With r2SCAN, we obtain for AgCuHgSiTe₄ (I4̄, tetragonal) (temperature: 300) a phonon thermal conductivity κph in the direction where it is highest, from the Boltzmann equation with r2SCAN at 300 K of 0.96 W/m·K, an isotopically pure average lattice thermal conductivity at 300 K (r2SCAN, BTE) of 0.96 W/m·K, a 4-phonon to total scattering rate ratio for heat-carrying modes (phonon BTE, r2SCAN, 300 K) of 24.1 %, a phonon mean-free-path at a normalised accumulated thermal conductivity of 0.5 at 300 K (Peierls–Boltzmann equation, r²SCAN) of 77.3 nm, a κph,a (300 K, r2SCAN BTE) of 0.95 W/m·K and a b-axis lattice thermal conductivity at 300 K from the Boltzmann transport equation with r2SCAN of 0.95 W/m·K.
With r2SCAN+rVV10, we obtain for Be₄GeTe₅ (P3m1, trigonal) (temperature: 300) a phonon thermal conductivity κph in the direction where it is highest, from the Boltzmann equation with r2SCAN at 300 K of 12.60 W/m·K, an isotopically pure average lattice thermal conductivity at 300 K (r2SCAN, BTE) of 11.16 W/m·K, a 4-phonon to total scattering rate ratio for heat-carrying modes (phonon BTE, r2SCAN, 300 K) of 14.3 %, a phonon mean-free-path at a normalised accumulated thermal conductivity of 0.5 at 300 K (Peierls–Boltzmann equation, r²SCAN) of 41.5 nm, a κph,a (300 K, r2SCAN BTE) of 12.60 W/m·K and a b-axis lattice thermal conductivity at 300 K from the Boltzmann transport equation with r2SCAN of 12.60 W/m·K.
Calculations on Cs₂PdSe₁₆ (P4̄b2, tetragonal) (temperature: 300) with r2SCAN+rVV10 yield a phonon thermal conductivity κph in the direction where it is highest, from the Boltzmann equation with r2SCAN at 300 K of 0.33 W/m·K, an isotopically pure average lattice thermal conductivity at 300 K (r2SCAN, BTE) of 0.30 W/m·K, a 4-phonon to total scattering rate ratio for heat-carrying modes (phonon BTE, r2SCAN, 300 K) of 14.0 %, a phonon mean-free-path at a normalised accumulated thermal conductivity of 0.5 at 300 K (Peierls–Boltzmann equation, r²SCAN) of 10.5 nm, a κph,a (300 K, r2SCAN BTE) of 0.33 W/m·K and a b-axis lattice thermal conductivity at 300 K from the Boltzmann transport equation with r2SCAN of 0.33 W/m·K.
With r2SCAN, we obtain for CaGa2N2 (R-3m) (temperature: 300) a phonon thermal conductivity κph in the direction where it is highest, from the Boltzmann equation with r2SCAN at 300 K of 23.41 W/m·K, an isotopically pure average lattice thermal conductivity at 300 K (r2SCAN, BTE) of 23.36 W/m·K, a 4-phonon to total scattering rate ratio for heat-carrying modes (phonon BTE, r2SCAN, 300 K) of 3.6 %, a phonon mean-free-path at a normalised accumulated thermal conductivity of 0.5 at 300 K (Peierls–Boltzmann equation, r²SCAN) of 51.0 nm, a κph,a (300 K, r2SCAN BTE) of 23.41 W/m·K and a b-axis lattice thermal conductivity at 300 K from the Boltzmann transport equation with r2SCAN of 23.41 W/m·K.